Relaxed structures from a DFT study of Cl at the Σ5 (210)[001] symmetric tilt grain boundary in fcc Au

They can include metastable forms and reference structures, such as a clean host or a free molecule. Learned potentials proposed many of the starting structures, and made any amorphous part.

A periodic cell (Au115Cl), relaxed in r2SCAN with the first 14 atoms held:
116
Lattice="8.249 0 0 0 9.2226 0 0 0 27.4484" pbc="T T T"
Au 1.565 3.724 0.496
Au 4.618 3.721 0.494
Au 3.091 1.327 0.609
Au 7.217 8.387 0.556
Au 7.221 1.814 1.338
Au 5.208 6.375 1.347
Au 0.982 6.38 1.353
Au 0.982 1.768 26.095
Au 5.208 1.764 26.102
Au 7.221 6.426 26.11
Au 3.091 5.938 26.84
Au 7.217 3.776 26.893
Au 1.565 8.335 26.952
Au 4.618 8.333 26.954
Au 1.122 0.03 2.181
Au 5.072 0.038 2.182
Au 7.223 4.547 2.211
Au 3.096 4.75 2.506
Au 1.064 2.758 3.107
Au 5.135 2.763 3.112
Au 3.099 7.467 3.142
Au 7.226 7.365 3.182
Au 7.225 0.913 4.045
Au 3.102 0.983 3.995
Au 5.219 5.536 4.139
Au 0.989 5.534 4.156
Au 7.233 3.661 5.024
Au 1.049 8.317 4.979
Au 5.161 8.314 4.972
Au 3.103 3.666 5.089
Au 1.044 1.846 5.89
Au 5.169 1.851 5.889
Au 3.113 6.454 5.929
Au 7.227 6.463 5.962
Au 3.113 0.008 6.8
Au 7.23 0.01 6.804
Au 1.044 4.601 6.902
Au 5.178 4.609 6.878
Au 1.056 7.372 7.743
Au 3.107 2.765 7.812
Au 7.243 2.768 7.796
Au 5.167 7.389 7.773
Au 1.05 0.928 8.643
Au 5.179 0.944 8.627
Au 3.124 5.52 8.714
Au 7.229 5.517 8.717
Au 3.069 8.315 9.562
Au 7.282 8.311 9.557
Au 5.184 3.63 9.678
Au 1.053 3.673 9.667
Au 5.182 6.346 10.546
Au 1.054 6.482 10.501
Au 3.125 1.849 10.562
Au 7.241 1.848 10.563
Au 5.178 9.116 11.236
Au 1.057 0.049 11.521
Au 3.159 4.588 11.491
Au 7.209 4.583 11.499
Au 3.101 7.379 12.299
Au 7.26 7.375 12.299
Au 1.063 2.765 12.428
Cl 5.21 3.073 13.035
Au 3.484 0.79 13.188
Au 6.878 0.781 13.186
Au 1.063 5.451 13.159
Au 5.176 7.908 14.237
Au 3.609 5.534 14.267
Au 6.773 5.553 14.292
Au 1.051 0.845 14.409
Au 3.037 2.837 15.093
Au 7.302 2.83 15.126
Au 1.028 7.391 15.103
Au 1.048 4.675 15.948
Au 3.243 9.162 15.913
Au 7.098 9.164 15.915
Au 5.177 4.507 16.232
Au 5.163 1.78 16.847
Au 3.133 6.459 16.885
Au 7.21 6.457 16.914
Au 1.052 1.863 16.993
Au 5.167 8.245 17.763
Au 1.048 8.31 17.791
Au 3.075 3.688 17.883
Au 7.265 3.685 17.901
Au 3.127 0.896 18.723
Au 7.209 0.896 18.716
Au 1.046 5.542 18.779
Au 5.168 5.556 18.858
Au 3.1 7.368 19.642
Au 1.05 2.761 19.714
Au 5.16 2.76 19.675
Au 7.237 7.377 19.658
Au 3.103 4.613 20.643
Au 7.231 4.617 20.642
Au 1.039 9.211 20.553
Au 5.168 9.209 20.565
Au 3.109 1.836 21.519
Au 7.221 1.846 21.482
Au 1.038 6.452 21.552
Au 5.168 6.459 21.58
Au 3.098 8.272 22.366
Au 7.229 8.268 22.424
Au 1.048 3.699 22.468
Au 5.155 3.697 22.47
Au 0.982 0.919 23.293
Au 5.218 0.918 23.305
Au 7.227 5.518 23.402
Au 3.095 5.588 23.447
Au 7.221 2.75 24.268
Au 3.099 2.857 24.309
Au 1.064 7.367 24.342
Au 5.127 7.369 24.345
Au 3.093 0.142 24.944
Au 7.222 9.153 25.237
Au 1.12 4.643 25.265
Au 5.069 4.647 25.266

A periodic cell (Au115Cl), relaxed in r2SCAN with the first 14 atoms held:
116
Lattice="8.249 0 0 0 9.2226 0 0 0 27.4484" pbc="T T T"
Au 1.565 3.724 0.496
Au 4.618 3.721 0.494
Au 3.091 1.327 0.609
Au 7.217 8.387 0.556
Au 7.221 1.814 1.338
Au 5.208 6.375 1.347
Au 0.982 6.38 1.353
Au 0.982 1.768 26.095
Au 5.208 1.764 26.102
Au 7.221 6.426 26.11
Au 3.091 5.938 26.84
Au 7.217 3.776 26.893
Au 1.565 8.335 26.952
Au 4.618 8.333 26.954
Au 1.122 0.032 2.181
Au 5.066 0.031 2.182
Au 7.218 4.544 2.218
Au 3.096 4.74 2.511
Au 1.059 2.756 3.116
Au 5.131 2.757 3.111
Au 3.098 7.46 3.138
Au 7.215 7.357 3.18
Au 7.224 0.911 4.044
Au 3.094 0.978 3.995
Au 0.981 5.528 4.148
Au 5.214 5.519 4.153
Au 7.228 3.651 5.044
Au 1.043 8.308 4.962
Au 5.154 8.308 4.975
Au 3.094 3.65 5.1
Au 1.034 1.838 5.918
Au 5.167 1.843 5.877
Au 3.106 6.438 5.926
Au 7.215 6.451 5.961
Au 3.081 0.003 6.79
Au 7.247 0.002 6.796
Au 1.036 4.59 6.889
Au 5.164 4.573 6.909
Au 1.048 7.372 7.728
Au 5.154 7.368 7.747
Au 3.096 2.746 7.848
Au 7.233 2.749 7.837
Au 5.166 0.919 8.562
Au 1.041 0.944 8.721
Au 3.104 5.489 8.707
Au 7.222 5.488 8.707
Au 3.058 8.299 9.546
Au 7.271 8.297 9.538
Au 1.045 3.647 9.705
Au 5.166 3.574 9.731
Au 1.045 6.426 10.461
Au 5.157 6.408 10.49
Au 7.231 1.848 10.649
Au 3.103 1.848 10.655
Au 5.167 9.143 11.166
Au 3.217 4.615 11.493
Au 7.123 4.626 11.482
Au 1.044 9.211 11.464
Au 7.194 7.439 12.332
Au 3.136 7.449 12.354
Cl 1.051 2.963 12.837
Au 5.178 3.243 13.042
Au 1.045 5.684 13.12
Au 3.696 0.821 13.27
Au 6.653 0.811 13.266
Au 1.047 0.746 14.194
Au 3.615 5.435 14.202
Au 6.724 5.433 14.19
Au 5.173 7.805 14.48
Au 3.174 2.799 15.147
Au 7.173 2.796 15.139
Au 1.052 7.437 15.167
Au 3.188 0.004 15.948
Au 1.047 4.687 15.905
Au 7.161 9.221 15.947
Au 5.176 4.515 16.247
Au 3.153 6.466 16.837
Au 7.192 6.465 16.825
Au 1.044 1.882 16.853
Au 5.176 1.769 16.963
Au 5.173 8.241 17.74
Au 1.043 8.336 17.825
Au 3.038 3.707 17.884
Au 7.302 3.703 17.891
Au 3.099 0.927 18.741
Au 7.239 0.92 18.74
Au 1.042 5.581 18.754
Au 5.17 5.557 18.841
Au 3.108 7.381 19.621
Au 7.227 7.382 19.636
Au 1.048 2.771 19.699
Au 5.159 2.787 19.691
Au 3.091 4.632 20.636
Au 7.241 4.632 20.633
Au 1.036 9.22 20.569
Au 5.17 9.218 20.551
Au 3.107 1.849 21.523
Au 7.22 1.86 21.491
Au 1.037 6.464 21.547
Au 5.168 6.467 21.56
Au 3.101 8.278 22.356
Au 7.226 8.274 22.422
Au 1.042 3.709 22.472
Au 5.155 3.711 22.463
Au 0.982 0.927 23.299
Au 5.213 0.921 23.3
Au 7.224 5.525 23.399
Au 3.098 5.596 23.441
Au 7.216 2.758 24.268
Au 3.099 2.861 24.306
Au 1.064 7.373 24.338
Au 5.13 7.371 24.337
Au 3.095 0.142 24.942
Au 7.22 9.157 25.238
Au 5.067 4.648 25.264
Au 1.125 4.651 25.267

A periodic cell (Au115Cl), relaxed in r2SCAN with the first 14 atoms held:
116
Lattice="8.249 0 0 0 9.2226 0 0 0 27.4484" pbc="T T T"
Au 1.565 3.724 0.496
Au 4.618 3.721 0.494
Au 3.091 1.327 0.609
Au 7.217 8.387 0.556
Au 7.221 1.814 1.338
Au 5.208 6.375 1.347
Au 0.982 6.38 1.353
Au 0.982 1.768 26.095
Au 5.208 1.764 26.102
Au 7.221 6.426 26.11
Au 3.091 5.938 26.84
Au 7.217 3.776 26.893
Au 1.565 8.335 26.952
Au 4.618 8.333 26.954
Au 1.122 0.029 2.186
Au 5.072 0.033 2.185
Au 7.225 4.544 2.206
Au 3.102 4.753 2.501
Au 1.069 2.753 3.111
Au 5.142 2.754 3.112
Au 3.104 7.466 3.147
Au 7.227 7.36 3.18
Au 3.106 0.976 3.992
Au 7.239 0.899 4.052
Au 5.228 5.522 4.146
Au 0.997 5.528 4.15
Au 7.246 3.647 5.024
Au 1.057 8.303 4.988
Au 5.174 8.302 4.981
Au 3.119 3.644 5.072
Au 1.052 1.827 5.909
Au 5.197 1.83 5.888
Au 3.127 6.437 5.931
Au 7.243 6.45 5.954
Au 3.121 9.219 6.793
Au 7.26 9.21 6.832
Au 1.069 4.572 6.874
Au 5.192 4.572 6.884
Au 3.133 2.737 7.801
Au 7.262 2.722 7.833
Au 1.077 7.354 7.759
Au 5.194 7.374 7.761
Au 5.216 0.914 8.616
Au 1.053 0.908 8.696
Au 3.143 5.495 8.702
Au 7.273 5.484 8.664
Au 1.058 3.655 9.634
Au 3.102 8.232 9.571
Au 7.324 8.239 9.594
Au 5.246 3.616 9.696
Au 3.202 1.756 10.5
Au 5.229 6.372 10.509
Au 1.127 6.456 10.574
Au 7.204 1.893 10.789
Au 5.226 9.08 11.202
Au 1.057 0.041 11.444
Au 3.228 4.565 11.403
Au 7.287 4.691 11.471
Au 1.248 2.734 12.314
Au 7.364 7.468 12.46
Cl 3.307 7.613 12.849
Au 5.338 3.263 12.858
Au 3.679 1.088 13.217
Au 1.142 5.309 13.215
Au 6.55 0.755 13.391
Au 3.785 5.351 14.054
Au 0.987 0.838 14.225
Au 6.753 5.433 14.197
Au 5.264 7.742 14.903
Au 0.784 7.4 14.991
Au 7.198 2.831 15.102
Au 2.983 2.918 15.09
Au 3.113 0.101 15.899
Au 0.965 4.713 15.974
Au 7.195 0.107 16.068
Au 5.138 4.54 16.252
Au 3.066 6.543 16.643
Au 5.105 1.825 16.93
Au 1.018 1.903 16.921
Au 7.124 6.494 16.898
Au 1.052 8.303 17.76
Au 5.076 8.294 17.768
Au 7.234 3.703 17.915
Au 3.012 3.761 17.874
Au 3.061 0.955 18.75
Au 1.006 5.589 18.747
Au 7.202 0.939 18.782
Au 5.114 5.585 18.848
Au 3.059 7.383 19.609
Au 7.199 7.404 19.638
Au 1.025 2.798 19.713
Au 5.123 2.804 19.695
Au 5.128 0.003 20.546
Au 1.019 0.002 20.554
Au 3.063 4.649 20.64
Au 7.212 4.646 20.649
Au 3.082 1.863 21.534
Au 7.202 1.873 21.5
Au 1.013 6.472 21.541
Au 5.142 6.479 21.563
Au 3.076 8.284 22.363
Au 7.21 8.287 22.411
Au 1.03 3.718 22.483
Au 5.134 3.718 22.47
Au 0.971 0.929 23.297
Au 5.198 0.929 23.292
Au 7.209 5.533 23.402
Au 3.085 5.602 23.451
Au 7.208 2.759 24.273
Au 3.09 2.867 24.32
Au 1.051 7.38 24.333
Au 5.124 7.38 24.334
Au 3.09 0.148 24.946
Au 7.213 9.159 25.234
Au 1.115 4.655 25.269
Au 5.065 4.651 25.265

A periodic cell (Au115Cl), relaxed in r2SCAN with the first 14 atoms held:
116
Lattice="8.249 0 0 0 9.2226 0 0 0 27.4484" pbc="T T T"
Au 1.565 3.724 0.496
Au 4.618 3.721 0.494
Au 3.091 1.327 0.609
Au 7.217 8.387 0.556
Au 7.221 1.814 1.338
Au 5.208 6.375 1.347
Au 0.982 6.38 1.353
Au 0.982 1.768 26.095
Au 5.208 1.764 26.102
Au 7.221 6.426 26.11
Au 3.091 5.938 26.84
Au 7.217 3.776 26.893
Au 1.565 8.335 26.952
Au 4.618 8.333 26.954
Au 1.118 0.028 2.183
Au 5.062 0.032 2.186
Au 7.215 4.543 2.209
Au 3.093 4.744 2.505
Au 1.057 2.749 3.111
Au 5.121 2.749 3.111
Au 3.09 7.461 3.14
Au 7.212 7.36 3.18
Au 7.212 0.901 4.042
Au 3.086 0.968 4.005
Au 0.97 5.524 4.144
Au 5.204 5.525 4.147
Au 7.21 3.64 5.01
Au 1.033 8.301 4.982
Au 5.138 8.304 4.986
Au 3.082 3.648 5.087
Au 1.026 1.824 5.907
Au 5.139 1.832 5.889
Au 3.087 6.437 5.92
Au 7.203 6.45 5.961
Au 7.217 0.002 6.795
Au 3.07 9.208 6.827
Au 1.006 4.574 6.871
Au 5.152 4.573 6.883
Au 3.074 2.722 7.846
Au 7.205 2.745 7.785
Au 1.024 7.356 7.758
Au 5.128 7.375 7.761
Au 5.122 0.916 8.612
Au 1.035 0.913 8.695
Au 3.063 5.489 8.659
Au 7.199 5.497 8.703
Au 1.035 3.663 9.634
Au 3.017 8.247 9.602
Au 7.242 8.237 9.556
Au 5.1 3.626 9.698
Au 7.145 1.767 10.492
Au 5.11 6.381 10.502
Au 0.973 6.47 10.578
Au 3.137 1.897 10.778
Au 5.121 9.093 11.197
Au 1.039 0.047 11.444
Au 7.125 4.58 11.404
Au 3.062 4.695 11.465
Au 0.849 2.743 12.319
Au 2.97 7.479 12.48
Au 5.017 3.263 12.849
Cl 7.039 7.618 12.829
Au 6.687 1.093 13.206
Au 0.964 5.321 13.213
Au 3.815 0.76 13.395
Au 6.564 5.359 14.051
Au 1.125 0.848 14.226
Au 3.6 5.429 14.187
Au 5.076 7.74 14.892
Au 1.285 7.411 15.008
Au 3.145 2.836 15.097
Au 7.355 2.92 15.094
Au 7.233 0.102 15.889
Au 1.125 4.716 15.97
Au 3.151 0.107 16.071
Au 5.209 4.546 16.249
Au 7.266 6.547 16.641
Au 5.237 1.829 16.921
Au 1.076 1.905 16.922
Au 3.22 6.497 16.889
Au 1.034 8.308 17.764
Au 5.263 8.296 17.767
Au 3.105 3.712 17.902
Au 7.322 3.758 17.882
Au 7.271 0.955 18.745
Au 1.077 5.596 18.741
Au 3.134 0.945 18.786
Au 5.221 5.583 18.848
Au 3.131 7.4 19.623
Au 7.273 7.389 19.618
Au 1.073 2.804 19.707
Au 5.195 2.804 19.696
Au 5.207 0.001 20.547
Au 1.053 0.005 20.552
Au 7.266 4.652 20.635
Au 3.12 4.648 20.651
Au 3.127 1.864 21.53
Au 7.244 1.875 21.498
Au 1.061 6.476 21.539
Au 5.188 6.48 21.564
Au 3.119 8.292 22.351
Au 7.244 8.283 22.424
Au 1.06 3.72 22.474
Au 5.175 3.719 22.474
Au 0.998 0.932 23.291
Au 5.225 0.924 23.297
Au 7.241 5.533 23.398
Au 3.105 5.603 23.45
Au 7.227 2.76 24.273
Au 3.106 2.862 24.311
Au 1.07 7.377 24.334
Au 5.138 7.379 24.336
Au 3.098 0.143 24.943
Au 7.228 9.162 25.239
Au 1.126 4.648 25.266
Au 5.072 4.651 25.266

A periodic cell (Au115Cl), relaxed in r2SCAN with the first 14 atoms held:
116
Lattice="8.249 0 0 0 9.2226 0 0 0 27.4484" pbc="T T T"
Au 1.565 3.724 0.496
Au 4.618 3.721 0.494
Au 3.091 1.327 0.609
Au 7.217 8.387 0.556
Au 7.221 1.814 1.338
Au 5.208 6.375 1.347
Au 0.982 6.38 1.353
Au 0.982 1.768 26.095
Au 5.208 1.764 26.102
Au 7.221 6.426 26.11
Au 3.091 5.938 26.84
Au 7.217 3.776 26.893
Au 1.565 8.335 26.952
Au 4.618 8.333 26.954
Au 1.12 0.018 2.192
Au 5.063 0.028 2.181
Au 7.22 4.543 2.21
Au 3.098 4.752 2.503
Au 1.069 2.749 3.105
Au 5.13 2.745 3.104
Au 7.224 7.354 3.187
Au 3.095 7.46 3.161
Au 3.1 0.967 4.007
Au 7.227 0.897 4.05
Au 0.987 5.526 4.156
Au 5.217 5.527 4.155
Au 7.22 3.645 5.013
Au 1.046 8.296 5.01
Au 5.166 8.303 4.982
Au 3.12 3.649 5.076
Au 1.044 1.826 5.884
Au 5.174 1.826 5.903
Au 3.116 6.441 5.954
Au 7.228 6.449 5.984
Au 3.117 9.194 6.823
Au 7.227 9.198 6.826
Au 1.043 4.572 6.858
Au 5.182 4.603 6.903
Au 3.126 2.749 7.8
Au 7.229 2.749 7.785
Au 1.057 7.323 7.787
Au 5.176 7.319 7.843
Au 5.179 0.847 8.637
Au 1.051 0.948 8.612
Au 3.132 5.495 8.746
Au 7.226 5.496 8.759
Au 5.19 3.607 9.642
Au 1.057 3.69 9.616
Au 3.071 8.24 9.59
Au 7.29 8.239 9.592
Au 3.203 1.793 10.529
Au 7.174 1.779 10.538
Au 1.057 6.446 10.595
Cl 5.193 6.252 11.214
Au 1.066 0.117 11.35
Au 5.179 8.989 11.27
Au 7.203 4.423 11.521
Au 3.179 4.467 11.507
Au 1.096 2.746 12.308
Au 2.788 7.659 12.671
Au 7.577 7.673 12.67
Au 3.681 1.014 13.21
Au 6.66 1.013 13.217
Au 5.177 3.372 13.231
Au 1.054 5.358 13.174
Au 3.632 5.547 14.215
Au 6.724 5.556 14.213
Au 1.042 0.868 14.257
Au 5.171 7.952 14.351
Au 1.046 7.422 15.047
Au 3.039 2.894 15.111
Au 7.308 2.897 15.113
Au 3.194 0.027 15.901
Au 7.144 0.026 15.904
Au 1.049 4.725 15.981
Au 5.177 4.533 16.231
Au 3.135 6.521 16.842
Au 7.209 6.52 16.845
Au 5.167 1.807 16.884
Au 1.047 1.883 16.912
Au 5.169 8.29 17.731
Au 1.044 8.341 17.768
Au 3.062 3.732 17.892
Au 7.278 3.729 17.903
Au 3.11 0.942 18.717
Au 7.226 0.94 18.712
Au 1.043 5.595 18.775
Au 5.168 5.597 18.819
Au 3.104 7.404 19.624
Au 7.23 7.409 19.635
Au 1.05 2.788 19.699
Au 5.16 2.798 19.678
Au 1.036 0.01 20.54
Au 5.168 0.017 20.544
Au 3.101 4.646 20.64
Au 7.228 4.649 20.637
Au 3.105 1.859 21.512
Au 7.223 1.868 21.479
Au 1.036 6.478 21.545
Au 5.165 6.482 21.555
Au 3.098 8.293 22.354
Au 7.225 8.29 22.415
Au 1.042 3.719 22.464
Au 5.156 3.717 22.463
Au 0.983 0.933 23.289
Au 5.213 0.932 23.3
Au 7.224 5.534 23.398
Au 3.096 5.602 23.447
Au 7.22 2.759 24.265
Au 3.097 2.862 24.298
Au 1.061 7.379 24.331
Au 5.128 7.378 24.334
Au 3.092 0.146 24.943
Au 7.219 9.158 25.235
Au 1.121 4.647 25.263
Au 5.067 4.648 25.263

A periodic cell (Au115Cl), relaxed in r2SCAN with the first 14 atoms held:
116
Lattice="8.249 0 0 0 9.2226 0 0 0 27.4484" pbc="T T T"
Au 1.565 3.724 0.496
Au 4.618 3.721 0.494
Au 3.091 1.327 0.609
Au 7.217 8.387 0.556
Au 7.221 1.814 1.338
Au 5.208 6.375 1.347
Au 0.982 6.38 1.353
Au 0.982 1.768 26.095
Au 5.208 1.764 26.102
Au 7.221 6.426 26.11
Au 3.091 5.938 26.84
Au 7.217 3.776 26.893
Au 1.565 8.335 26.952
Au 4.618 8.333 26.954
Au 1.108 0.035 2.178
Au 5.061 0.038 2.182
Au 7.209 4.544 2.207
Au 3.083 4.753 2.503
Au 1.04 2.762 3.111
Au 5.111 2.759 3.104
Au 3.085 7.474 3.116
Au 7.204 7.367 3.18
Au 7.192 0.913 4.044
Au 3.067 0.982 3.989
Au 0.95 5.531 4.148
Au 5.189 5.535 4.138
Au 7.182 3.663 5.022
Au 1.012 8.319 4.97
Au 5.119 8.319 4.976
Au 3.041 3.663 5.086
Au 0.989 1.839 5.893
Au 5.099 1.853 5.875
Au 3.053 6.463 5.896
Au 7.18 6.46 5.961
Au 3.043 0.009 6.813
Au 7.169 0.01 6.798
Au 0.98 4.6 6.905
Au 5.095 4.621 6.861
Au 0.996 7.374 7.734
Au 5.084 7.382 7.748
Au 3.011 2.775 7.839
Au 7.176 2.759 7.758
Au 5.071 0.951 8.605
Au 0.966 0.94 8.668
Au 3.02 5.505 8.731
Au 7.168 5.532 8.716
Au 7.202 8.312 9.508
Au 5.119 3.672 9.566
Au 2.982 8.258 9.596
Au 0.97 3.673 9.713
Au 7.05 1.856 10.528
Au 1.012 6.449 10.509
Au 5.03 6.379 10.508
Au 2.948 1.703 10.594
Au 5.108 9.097 11.205
Au 0.894 0.025 11.516
Au 7.056 4.622 11.481
Cl 3.534 4.02 11.868
Au 7.157 7.357 12.24
Au 0.651 2.757 12.439
Au 2.978 7.515 12.445
Au 1.093 5.44 13.077
Au 6.8 0.763 13.217
Au 3.817 0.877 13.338
Au 5.398 3.239 13.432
Au 1.222 0.801 14.264
Au 6.851 5.516 14.272
Au 5.25 7.824 14.345
Au 3.575 5.586 14.367
Au 7.474 2.771 15.108
Au 1.22 7.367 15.051
Au 3.161 2.796 15.199
Au 1.161 4.657 15.924
Au 7.29 9.096 15.886
Au 3.316 9.155 15.983
Au 5.259 4.47 16.226
Au 5.328 1.726 16.866
Au 1.141 1.816 16.941
Au 7.332 6.428 16.878
Au 3.224 6.455 16.982
Au 5.3 8.233 17.762
Au 1.129 8.286 17.797
Au 3.148 3.685 17.924
Au 7.371 3.668 17.879
Au 3.208 0.901 18.733
Au 7.316 0.888 18.724
Au 1.11 5.534 18.798
Au 5.265 5.535 18.836
Au 1.119 2.742 19.712
Au 5.24 2.752 19.672
Au 3.18 7.367 19.671
Au 7.308 7.364 19.664
Au 7.29 4.603 20.641
Au 1.102 9.2 20.56
Au 5.238 9.203 20.562
Au 3.161 4.61 20.656
Au 3.168 1.83 21.522
Au 7.269 1.838 21.488
Au 1.082 6.446 21.567
Au 5.221 6.449 21.568
Au 3.145 8.27 22.371
Au 7.271 8.265 22.434
Au 1.082 3.694 22.468
Au 5.197 3.693 22.47
Au 1.014 0.92 23.293
Au 5.25 0.911 23.312
Au 7.254 5.513 23.406
Au 3.123 5.586 23.45
Au 7.242 2.748 24.27
Au 3.118 2.853 24.307
Au 1.086 7.362 24.349
Au 5.15 7.369 24.341
Au 3.104 0.141 24.945
Au 7.237 9.154 25.242
Au 1.131 4.638 25.264
Au 5.077 4.649 25.268

A periodic cell (Au115Cl), relaxed in r2SCAN with the first 14 atoms held:
116
Lattice="8.249 0 0 0 9.2226 0 0 0 27.4484" pbc="T T T"
Au 1.565 3.724 0.496
Au 4.618 3.721 0.494
Au 3.091 1.327 0.609
Au 7.217 8.387 0.556
Au 7.221 1.814 1.338
Au 5.208 6.375 1.347
Au 0.982 6.38 1.353
Au 0.982 1.768 26.095
Au 5.208 1.764 26.102
Au 7.221 6.426 26.11
Au 3.091 5.938 26.84
Au 7.217 3.776 26.893
Au 1.565 8.335 26.952
Au 4.618 8.333 26.954
Au 1.12 0.027 2.185
Au 5.069 0.034 2.186
Au 7.219 4.546 2.208
Au 3.096 4.76 2.499
Au 1.066 2.76 3.104
Au 5.13 2.76 3.099
Au 7.224 7.366 3.186
Au 3.102 7.471 3.155
Au 7.23 0.904 4.043
Au 3.095 0.981 3.997
Au 5.218 5.534 4.142
Au 0.988 5.542 4.155
Au 7.235 3.672 5.019
Au 1.053 8.315 4.992
Au 5.161 8.31 5
Au 3.098 3.676 5.079
Au 5.174 1.858 5.845
Au 1.041 1.852 5.886
Au 3.127 6.447 5.943
Au 7.215 6.458 5.975
Au 7.244 0.001 6.817
Au 3.102 9.221 6.816
Au 1.043 4.609 6.902
Au 5.174 4.615 6.899
Au 1.06 7.342 7.738
Au 3.112 2.779 7.788
Au 7.233 2.783 7.771
Au 5.17 7.381 7.827
Au 5.176 0.939 8.549
Au 1.049 0.902 8.628
Au 3.139 5.533 8.772
Au 7.211 5.528 8.77
Au 3.089 8.307 9.602
Au 7.269 8.304 9.59
Au 5.175 3.622 9.691
Au 1.052 3.801 9.668
Au 2.976 1.918 10.493
Au 7.372 1.92 10.486
Au 5.176 6.448 10.623
Au 1.054 6.489 10.55
Cl 5.184 0.389 11.336
Au 1.049 0.022 11.524
Au 3.275 4.536 11.584
Au 7.082 4.537 11.583
Au 1.051 2.742 12.424
Au 3.057 7.392 12.364
Au 7.298 7.39 12.355
Au 3.517 0.859 13.218
Au 6.831 0.865 13.229
Au 1.054 5.359 13.172
Au 5.179 3.278 13.256
Au 3.621 5.505 14.272
Au 6.73 5.51 14.268
Au 5.175 7.882 14.28
Au 1.052 0.775 14.356
Au 3.063 2.819 15.109
Au 7.292 2.825 15.117
Au 1.044 7.335 15.077
Au 3.225 9.133 15.909
Au 7.123 9.139 15.91
Au 1.05 4.642 15.972
Au 5.177 4.457 16.255
Au 5.17 1.731 16.881
Au 3.134 6.438 16.888
Au 7.211 6.439 16.888
Au 1.047 1.844 16.95
Au 5.172 8.223 17.752
Au 1.046 8.299 17.777
Au 3.06 3.676 17.903
Au 7.283 3.674 17.912
Au 3.115 0.888 18.718
Au 7.222 0.885 18.717
Au 1.044 5.545 18.797
Au 5.17 5.542 18.847
Au 3.101 7.363 19.64
Au 1.053 2.746 19.717
Au 5.16 2.752 19.674
Au 7.236 7.367 19.653
Au 1.039 9.2 20.55
Au 7.23 4.609 20.646
Au 5.168 9.202 20.557
Au 3.103 4.607 20.655
Au 3.11 1.829 21.517
Au 7.219 1.839 21.48
Au 1.037 6.449 21.56
Au 5.166 6.454 21.57
Au 3.099 8.27 22.364
Au 7.227 8.266 22.423
Au 1.043 3.695 22.474
Au 5.157 3.692 22.471
Au 0.981 0.918 23.291
Au 5.216 0.914 23.305
Au 7.224 5.515 23.403
Au 3.097 5.588 23.452
Au 7.222 2.748 24.269
Au 3.099 2.853 24.305
Au 1.065 7.366 24.342
Au 5.13 7.366 24.341
Au 3.092 0.141 24.944
Au 7.222 9.153 25.238
Au 1.122 4.641 25.266
Au 5.069 4.643 25.265

A periodic cell (Au116Cl), relaxed in r2SCAN with the first 14 atoms held:
117
Lattice="8.249 0 0 0 9.2226 0 0 0 27.4484" pbc="T T T"
Au 1.565 3.724 0.496
Au 4.618 3.721 0.494
Au 3.091 1.327 0.609
Au 7.217 8.387 0.556
Au 7.221 1.814 1.338
Au 5.208 6.375 1.347
Au 0.982 6.38 1.353
Au 0.982 1.768 26.095
Au 5.208 1.764 26.102
Au 7.221 6.426 26.11
Au 3.091 5.938 26.84
Au 7.217 3.776 26.893
Au 1.565 8.335 26.952
Au 4.618 8.333 26.954
Au 1.119 0.03 2.163
Au 5.074 0.038 2.163
Au 7.222 4.542 2.187
Au 3.096 4.755 2.486
Au 1.068 2.748 3.08
Au 5.129 2.752 3.088
Au 3.097 7.466 3.101
Au 7.225 7.357 3.162
Au 7.223 0.891 4.02
Au 3.101 0.966 3.963
Au 0.982 5.515 4.119
Au 5.222 5.52 4.107
Au 1.05 8.293 4.942
Au 5.154 8.291 4.927
Au 3.102 3.64 5.037
Au 7.229 3.634 4.971
Au 1.041 1.815 5.832
Au 5.166 1.817 5.848
Au 3.102 6.426 5.869
Au 7.231 6.438 5.913
Au 3.114 9.188 6.749
Au 1.04 4.569 6.835
Au 5.173 4.58 6.804
Au 7.22 9.188 6.757
Au 3.099 2.719 7.727
Au 7.24 2.724 7.708
Au 1.052 7.326 7.702
Au 5.161 7.351 7.698
Au 1.043 0.861 8.543
Au 5.173 0.878 8.584
Au 3.116 5.481 8.632
Au 7.226 5.479 8.634
Au 5.173 3.606 9.532
Au 3.086 8.25 9.509
Au 7.254 8.243 9.507
Au 1.048 3.59 9.571
Au 3.127 1.805 10.431
Au 7.218 1.805 10.429
Au 5.176 6.325 10.444
Au 1.048 6.37 10.461
Au 5.175 9.121 11.251
Au 1.046 9.166 11.327
Au 3.066 4.521 11.377
Au 7.287 4.526 11.376
Au 3.107 7.257 12.192
Au 7.245 7.253 12.204
Au 1.035 2.667 12.396
Cl 5.196 3.521 12.655
Au 3.183 0.705 12.997
Au 7.158 0.707 13.002
Au 1.06 5.344 13.227
Au 5.18 8.027 14.092
Au 3.643 5.719 14.359
Au 6.734 5.716 14.383
Au 1.049 0.853 14.621
Au 5.161 1.63 14.629
Au 2.788 3.066 14.815
Au 7.528 3.034 14.938
Au 1.027 7.377 15.078
Au 3.27 9.127 15.971
Au 7.07 9.135 15.971
Au 1.058 4.77 16.094
Au 5.165 4.328 16.153
Au 3.161 6.458 16.978
Au 7.191 6.454 17.001
Au 1.063 1.932 17.105
Au 5.16 1.775 17.297
Au 1.051 8.318 17.767
Au 3.087 3.691 17.914
Au 7.252 3.682 17.92
Au 5.171 8.229 17.86
Au 7.291 0.859 18.83
Au 1.044 5.547 18.849
Au 5.168 5.504 18.833
Au 3.05 0.861 18.85
Au 3.101 7.346 19.692
Au 7.236 7.355 19.709
Au 1.052 2.789 19.791
Au 5.149 2.786 19.849
Au 1.038 9.174 20.626
Au 5.169 9.21 20.619
Au 3.101 4.622 20.698
Au 7.225 4.616 20.683
Au 7.237 1.843 21.544
Au 3.089 1.833 21.605
Au 1.038 6.439 21.599
Au 5.167 6.447 21.584
Au 3.109 8.259 22.4
Au 1.051 3.702 22.519
Au 5.145 3.709 22.538
Au 7.22 8.257 22.459
Au 0.977 0.908 23.333
Au 5.221 0.918 23.335
Au 7.223 5.52 23.425
Au 3.097 5.596 23.491
Au 7.222 2.751 24.291
Au 3.094 2.866 24.37
Au 1.063 7.37 24.36
Au 5.13 7.371 24.357
Au 3.095 0.144 24.959
Au 1.113 4.653 25.283
Au 5.073 4.657 25.288
Au 7.219 9.153 25.258
